DFT results

hybrid DFT (HSE06) predicts that AgCuIn2 in Pm has a ΔHf of 0.01 eV per atom.
MS-B86bl gives ZnCd2BeTe4 in I-4 a ΔHf of -0.43 eV per atom.
DFT (r2SCAN) predicts that ScSi2NbO8 in I-4m2 has a ΔHf of -3.15 eV per atom.
WC gives Be3Cd3Se4Te2 in P3m1 (remark: doubtful: it includes the strain energy of another functional's geometry) a ΔHf of -0.47 eV per atom.